Calculated properties

Formula  System  Functional  Remark  a$_{iso}$(⁹¹Zr) [MHz]
monoclinic O$_{2}$Zr  lanthanum–hydrogen defect pair (La$_{\mathrm{Zr}}$–H$_{\mathrm{i}}$), charge +1, spin 1/2, about C1 symmetry, nucleus: Zr with 7 O at 2.03 to 2.32 Å, 3.95 Å from the atom with the most spin  DD-PBE0 on HSE06 geometries  a lower, rearranged state exists; the isotropic part is numerically unsure by about 3 MHz; the isotropic part lacks core polarization  -7.62